Crystal	Symmetry	System	Method	Magnetic moment [μB per atom]
CeCu2In	Fm-3m	(110) surface, 7.0 Å film	PBEsol	0.16